Simulation summary

reaction Cu(iPr-amd)* → Cu(CH3CH(CH3)NC(CH3)NC(CH3)CH3)* + H* on Cu(111), iPr-amd: N,N'-diisopropylacetamidinate | rev-vdW-DF2 (remark: this method puts whole depositions too far uphill) | reaction energy with each species adsorbed separately: -0.06 eV
dried amorphous SiO2, with strained, exposed Si and 1.4 free OH per nm², methylsilane adsorbed, 1.45 nm² cell, gas at 10 Pa | transition-state theory on HSE06-D3(BJ)//r²SCAN+rVV10 (remark: not checked against measurements; one patch of a glass that a learned potential made; the slab has a lower form) | lg θ$_{eq}$ for molecular adsorption at 250 °C, with no reactions considered: -6.6
a-InGaZnO$_4$ at a low density of 4.75 g/cm³, Ga atom (bonded to 4 O at 1.82 to 1.89 Å), pristine, quenched model 7 | r²SCAN (remark: such values missed their lab check; a learned potential made the glass; the sign means little, as η is near 1) | ⁷¹Ga quadrupolar coupling constant C_Q: 13.0 MHz | quadrupolar asymmetry parameter η$_Q$: 0.92
bare tungsten(110), reaction [CH3S]* + Hf(NMe2)4 → NMe2* + [CH3S]Hf(NMe2)3 (Hf(NMe2)4 = tetrakis(dimethylamido)hafnium) at a full inhibitor layer of methanethiol (bound by MeSH → CH3S* + ½ H2; 8.1 per nm²), in-plane cell area 1.48 nm², pressure of the gas 10 Pa | transition-state theory on optB88-vdW//r²SCAN+rVV10 (remark: not checked against measurements; from a constrained structure, not a true saddle; the final products' energy is unknown; with estimated vibrations) | log10(net TOF / s⁻¹) at 150 °C, without competing reactions: -57.2 | log10(net TOF / s⁻¹) at 250 °C, without competing reactions: -47.6 | log10(net TOF / s⁻¹) at 350 °C, without competing reactions: -41.0
amorphous Al$_2$O$_3$ with 7.2 OH/nm², tetrakis(dimethylamido)hafnium adsorbed on a full inhibitor layer of (dimethylamino)trimethylsilane (bound by SiMe3(NMe2) + H* → SiC3H9* + C2H7N; 2.7 per nm²), less one molecule per cell,, 1.11 nm² surface unit cell | ωB97M-V//r²SCAN+rVV10 (remark: not checked against measurements; one patch of a glass that a learned potential made; the slab has a lower form) | ΔE$_{ads}$ for the molecularly adsorbed state (negative = stable): -1.17 eV
monoclinic-phase (001) HfO$_2$ on top of a-SiO$_2$, O vacancy (charge +2; 3.5 Å into the amorphous SiO2 from the interface; nearest its centre are Si at 2.2 Å, O at 2.4 Å and O at 2.6 Å) in a stack | PBEsol on HSE06 geometries (remark: atoms' shifts narrowly missed their lab check; one small model of the interface; includes a wider rearrangement of the stack; atoms move off their sites) | defect-induced initial-state ΔE$_B$(Si 2p) for one atom at a distance of 2.2 Å from the defect center: 1.94 eV | defect-induced initial-state ΔE$_B$(O 1s) for one atom at a distance of 2.4 Å from the defect center: 1.67 eV | defect-induced O 1s core-level binding energy shift (initial-state approximation, mean of 2 atoms at 2.6 Å from the defect centre, lower-valued of 2 groups there): 1.29 eV | defect-induced O 1s core-level binding energy shift (initial-state approximation, single atom at 2.6 Å from the defect centre, higher-valued of 2 groups there): 1.55 eV | defect-induced initial-state ΔE$_B$(O 1s) for one atom at a distance of 2.9 Å from the defect center: 0.80 eV | defect-induced initial-state ΔE$_B$(Si 2p) for one atom at a distance of 3.2 Å from the defect center: 1.42 eV
elemental silicon (Si) in Fd-3m, #227, PKA on the Si sublattice, struck atom bonded to 4 Si, 144 atoms per cell, 0 K, momentum transfer along [-1 -0.52 -0.09], 43° off the direction to a bonded atom, Si lying 3.7 Å downrange at a lateral offset of 1.2 Å | r²SCAN molecular dynamics | max. KE of any other atom (E$_{PKA}$ = 6.91 eV): 2.9 eV | max. KE of any other atom (E$_{PKA}$ = 8.29 eV): 2.2 eV | max. KE of any other atom (E$_{PKA}$ = 9.95 eV): 2.1 eV | max. KE of any other atom (E$_{PKA}$ = 11.9 eV): 2.5 eV | max. KE of any other atom (E$_{PKA}$ = 14.3 eV): 2.6 eV | max. KE of any other atom (E$_{PKA}$ = 17.2 eV): 3.0 eV
lanthanum-doped Hf$_{0.5}$Zr$_{0.5}$O$_2$ in the polar Pca2_1 phase, La on 6.25% of cation sites with compensating V_O on 1.56% of O sites, film orientation (001), biaxial strain -1%, one Hf$_{15}$Zr$_{15}$La$_2$O$_{63}$ SQS, switching path: uniform, via Pbcm, oxygen through the cation planes | r²SCAN+rVV10 (remark: not checked against measurements) | activation barrier for ferroelectric switching: 135.5 meV per formula unit | energy of the polarization-reversed state with respect to the starting state, for a fixed dopant arrangement: 4.9 meV per formula unit | spontaneous polarisation along c, taken as half the switched charge: 64.7 μC/cm²
4H-carborundum, interstitial oxygen next to interstitial nitrogen, 4H polytype, charge +2, spin 1/2, about Cs symmetry, nucleus: O with 1 C at 1.43 Å and 2 Si at 1.71 to 1.74 Å, part of the defect, 2.11 Å from the atom with the most spin | r²SCAN on HSE06 geometries (remark: in a test radical the isotropic part was over 25% off the all-electron value) | ¹⁷O isotropic hyperfine coupling constant: -1.60 MHz | anisotropic ¹⁷O hyperfine coupling constant b (A∥ = a + 2b): -2.58 MHz
β-Si3N4(0001) with 6.0 NH2 and 6.0 NH per nm², band of the rock of CH3 bonded to Si (mixed with the antisymmetric Si-C stretch of CH3 bonded to Si; the 3rd highest in wavenumber of 3 such; one mode per cell) at the reacting site after the step N-H* + SiMe2(NMe2)2 → N-SiMe2(NMe2)* + HNMe2, 1.5 nm² cell | r²SCAN+rVV10 (remark: not checked against measurements; the product may have lower forms) | out-of-plane IR intensity per cell: 0.0 km/mol
amorphous In-Ga-Zn oxide (In:Ga:Zn = 3:1:2), O atom (bonded to 3 In and 1 Zn; 3.53 Å from the defect) at interstitial H (charge -1; as a hydroxyl; nearest metals In at 2.6 Å, In at 2.6 Å, Ga at 2.7 Å, Zn at 2.8 Å and In at 3.1 Å) | HSE06 on r²SCAN geometries (remark: such values missed their lab check; a learned potential made the glass; it may ionize in a larger cell; metals trap two of the electrons, and in HSE06 such forms are almost never as stable as charge +1) | ¹⁷O quadrupolar coupling constant C_Q: 3.23 MHz
MgNiGe in Pnma, #62 | HSE (remark: not checked against measurements) | total Fermi surface area, summed over both spins: 21.5 Å⁻² | v$_F$ (Fermi-surface average): 7.76 ×10⁵ m/s | g(E$_F$), electronic density of states per atom at the Fermi level: 0.297 states/(eV atom)
the aqueous oxidation of the Si-H bond of Si-H at a corner of a ten-atom cage cut from silicon and capped with H, as on a (111) face (a cluster model of silicon) by H2O2, 3 further explicit waters, etchant at 1 mol/L, an alternative to the lowest path found, one-step oxidation | ωB97M-V/SMD//B3LYP-D4 (remark: this method missed its lab check; probably too high, as this functional overestimates saddles with a long O-O bond) | Gibbs free energy barrier at 25 °C (largest rise from the reactants or any preceding minimum): 174.2 kJ/mol
gas-phase dissociation InH2(iPr)⁺ → InH2⁺ + iPr | ωB97M-V//ωB97X-D3(BJ) (remark: not checked against measurements) | E$_{diss}$ at 0 K: 1.17 eV
Co(CO)$_3$(NO) adsorbed on the amorphous HfO$_2$ surface carrying 6.7 OH per square nanometre, molecular adsorption, coverage 0.84 nm⁻² | HSE06-D3//r²SCAN+rVV10 (remark: not checked against measurements; one small patch, and a learned potential made the glass) | adsorption energy, negative when adsorption is favourable: -0.78 eV
diffusion of subsurface O toward the Al-terminated RuAl(100) surface, 1.4 × 10¹⁴ O atoms/cm², migration from the most favorable site 2.15–4.3 Å deep to the most favorable one no deeper than 2.15 Å | RPBE on rescaled rev-vdW-DF2 geometries (remark: not checked against measurements) | overall activation energy (no ZPE): 1.83 eV